Simulation summary

Ir1 Sn1 Ta1 (space group F-43m, #216), temperature: 300, grain: 50
functional: Boltzmann equation in PET-MAD, on a structure that the potential relaxed and DFT didn't
orientationally averaged lattice thermal conductivity κ<sub>lat</sub> with grain-boundary scattering (d = 50 nm, T = 300 K, ML potential, BTE): 6.62 W m⁻¹ K⁻¹